Co2Mn5O8 (space group P2_1) (temperature: 300) was studied in r²SCAN+U (remark: without scattering by spins), where its largest principal value of the r2SCAN+U BTE lattice thermal conductivity tensor at 300 K equals 3.01 W/mK, its average lattice thermal conductivity of the isotopically pure crystal at 300 K (BTE, r2SCAN+U) equals 2.50 W/mK, its BTE-calculated LTC along the a axis at 300 K using r2SCAN+U equals 2.29 W/mK, its lattice thermal conductivity along the b axis at 300 K (BTE, r2SCAN+U) equals 3.01 W/mK and its phonon thermal conductivity in the c direction at 300 K from the BTE with r2SCAN+U force constants equals 2.27 W/mK. Ge5Ir5Ta3V2 (space group I-4m2) was studied in r²SCAN, where its cell volume per atom equals 17.2 Å³ per atom.